Calculations on In_Al in AlGa2N2As (Imm2) (1 in 5) with mBEEF yield a DOS near EF (about ±0.4 eV) of 0.075 states/eV per atom. With MEAM (force field), we obtain for the (110) surface of NiCu3 (P4/mmm) (3.5 Å film) a specific surface energy of 1.46 J/m^2. With DFT (PBEsol), we obtain for NiPt4Fe4 (I4/mmm) a DOS near EF (about ±0.2 eV) of 1.060 states/eV per atom, a spin polarization near the Fermi level of -50.33 %, a VRH shear modulus G of 61.86 GPa, a Hill Young's modulus EH of 169.9 GPa, a c11 of 311.4 GPa and a c12 of 169.4 GPa. With MACE-MPA-0 (machine-learned potential), we obtain for the (110) surface of Sr2IrGe (Amm2) (9.5 Å film) a specific surface energy of 0.67 J/m^2. With MACE-MPA-0 (machine-learned potential), we obtain for IrBaCsH6 (F-43m) a VRH shear modulus G of 9.02 GPa, a Hill Young's modulus EH of 25.14 GPa, a c11 of 58.43 GPa, a c12 of 29.62 GPa, a c44 of 6.54 GPa and a Poisson's ratio from the Hill-averaged bulk and shear moduli of 0.393. With SOGGA, we obtain for a (110) slab of Zn2SeTe (I-42d) (14.5 Å film) an EA of 3.84 eV. With DFT (PBEsol), we obtain for a neutral Mg-on-Ni antisite in MgLaNi2Ga2 (P-3m1) (24-atom cell) a DOS near EF (about ±0.4 eV) of 0.637 states/eV per atom. Calculations on Co5Ru2 (R-3m) with DFT (PBEsol) yield a c13 of 135.3 GPa, a c33 of 485.4 GPa, a c44 of 112.1 GPa, a highest spin magnetic moment among all atomic sites of 1.703 μB, a Poisson's ratio from the Hill-averaged bulk and shear moduli of 0.285 and an isotropic aggregate VP of 6.437 km/s. Calculations on a (100) slab of TlFe2Se2 (I4/mmm) (7.2 Å film) with DFT (PBEsol) yield a specific surface energy of 0.70 J/m^2. Calculations on Ni2PdFeMn2 (P4mm) with BEEF-vdW yield a DOS near EF (about ±0.2 eV) of 0.752 states/eV per atom, a spin polarization near the Fermi level of -59.55 % and a highest spin magnetic moment among all atomic sites of 3.713 μB. With DD-r²SCANH, we obtain for neutral V_K (site 1 of 2) in KSe (P-62m) (36-atom cell) (remark: doubtful) a net magnetic moment of the simulation cell (spin only) of 1 μB. With r2SCAN meta-GGA, we obtain for Y_Ba (12-fold site) in Nb2SrBa3O9 (P-3m1) (1 in 9) a substitution energy E_sub of 1.27 eV. Calculations on a (100) slab of TiYGe (I4/mmm) (8.0 Å film) with HSE12 (remark: doubtful: it includes the strain energy of another functional's geometry) yield a specific surface energy of 1.70 J/m^2. With MACE-MPA-0 (machine-learned potential), we obtain for a neutral Se interstitial in Cu6MnWSe8 (P-4m2) (32-atom cell, from the pure elements) a formation enthalpy of 1.35 eV. Calculations on a (001) slab of Au4La (I4/mmm) (9.7 Å film) with TM yield a DOS near EF (about ±0.2 eV) of 0.373 states/eV per atom. Calculations on neutral V_Tl in TlKRb2I4 (P2/m) (32-atom cell) with DD-r²SCANH (remark: doubtful: the run may have ended in a false, metastable or unconverged electronic or spin state) yield a calculated energy of the lowest unoccupied state relative to the highest occupied state of 0.000 eV.